First-principles data

- rhombohedral EuCa₆ (R3̄): r2SCAN meta-GGA spin polarization near EF 13.61 %, maximum site-projected spin moment 6.699 μB
- tetragonal CaCoO₂ (P4/mmm), under an applied pressure of 4 GPa: r2SCAN meta-GGA spin polarization near EF -80.20 %, maximum site-projected spin moment 2.003 μB
- tetragonal Pt₃Ni₄Si (P4/mmm), under an applied pressure of 9 GPa: DFT (PBEsol) spin polarization near EF -21.70 %, maximum site-projected spin moment 0.512 μB
- orthorhombic CePtIn₂ (Cmcm): MS0 spin polarization near EF 27.40 %, maximum site-projected spin moment 0.889 μB